Q: What does DFT-HSE06 give for orthorhombic MnFe$_8$Pd$_2$Ni (Pmm2)?
A: The electronic density of states near the Fermi level (within about 0.4 eV) is 0.339 states/eV per atom, the spin polarization ratio near the Fermi energy is -49.31 % and the max. atomic spin moment m$_s$ is 3.655 μ_B.

Task: estimate the DFT (LDA) result for orthorhombic Ti$_2$Rh$_2$Co$_2$ZnAl (Fmm2).
Answer: electronic density of states near the Fermi level (within about 0.4 eV) 0.633 states/eV per atom

Q: What does r²SCAN+D3(BJ) give for monoclinic WTiSSe$_3$ (C2/m) (at a pressure of 0.5 GPa)?
A: The electronic density of states near the Fermi level (within about 0.4 eV) is 0.499 states/eV per atom.

Task: estimate the DFT-PBEsol result for tetragonal pentaniobium trisilicide (I4/mcm) (at a pressure of 12 GPa).
Answer: electronic density of states near the Fermi level (within about 0.4 eV) 0.409 states/eV per atom

Task: estimate the optB88-vdW result for orthorhombic vanadium disilicide (Pnma).
Answer: electronic density of states near the Fermi level (within about 0.4 eV) 0.654 states/eV per atom

Q: What does MS-PBEl give for monoclinic CoPtIr$_2$Ge$_2$Si$_6$ (Pm)?
A: The electronic density of states near the Fermi level (within about 0.4 eV) is 0.280 states/eV per atom.

Task: estimate the DFT (LDA) result for tetragonal Sc$_2$Ni$_9$Ga (P4/mmm) ((001) biaxial strain, ε$_∥$ = +2.4%, ε$_⊥$ = 0).
Answer: electronic density of states near the Fermi level (within about 0.4 eV) 1.067 states/eV per atom, spin polarization ratio near the Fermi energy -9.86 % and max. atomic spin moment m$_s$ 0.174 μ_B

Task: estimate the DFT-r2SCAN result for Ba5YC6 (C2/m) (+1.5% uniaxial strain along [010], other dimensions held).
Answer: electronic density of states near the Fermi level (within about 0.4 eV) 1.075 states/eV per atom

Task: estimate the rev-vdW-DF2 result for monoclinic TaMo$_3$Se$_6$Te$_2$ (Cm) (uniaxially strained by +1% along [100]).
Answer: electronic density of states near the Fermi level (within about 0.4 eV) 0.388 states/eV per atom

Q: What does r²SCAN+SOC give for trigonal SnGePb$_4$ (P3m1)?
A: The electronic density of states near the Fermi level (within about 0.4 eV) is 0.224 states/eV per atom.

Task: estimate the DFT (LDA) result for V3As2 (P4/m).
Answer: electronic density of states near the Fermi level (within about 0.4 eV) 0.950 states/eV per atom, spin polarization ratio near the Fermi energy 9.02 % and max. atomic spin moment m$_s$ 1.127 μ_B

Task: estimate the DFT-PBEsol result for monoclinic Mn$_2$Ru$_2$PtNi$_3$ (C2/m).
Answer: electronic density of states near the Fermi level (within about 0.4 eV) 1.099 states/eV per atom and max. atomic spin moment m$_s$ 3.194 μ_B

Task: estimate the DFT-r2SCAN result for tetragonal LuCu$_2$O$_4$ (I4$_1$/a) (uniaxially strained by -2% along [001]).
Answer: electronic density of states near the Fermi level (within about 0.4 eV) 0.240 states/eV per atom, spin polarization ratio near the Fermi energy 88.98 %, max. atomic spin moment m$_s$ 0.323 μ_B, strain-induced change in total energy 4.786 meV/atom and uniaxial stress σ (positive in tension) -7.023 GPa

Task: estimate the DFT-HSE06 result for rhombohedral Hf$_7$Co$_6$ (R$\bar{3}$m).
Answer: electronic density of states near the Fermi level (within about 0.4 eV) 0.595 states/eV per atom

Q: What does DFT-PBEsol give for W3GaC2 (P63/mmc) (at 4 GPa)?
A: The electronic density of states near the Fermi level (within about 0.4 eV) is 0.590 states/eV per atom.

Task: estimate the DFT-r2SCAN result for trigonal Cd$_3$SeTe$_2$ (P$\bar{3}$m1).
Answer: electronic density of states near the Fermi level (within about 0.4 eV) 0.288 states/eV per atom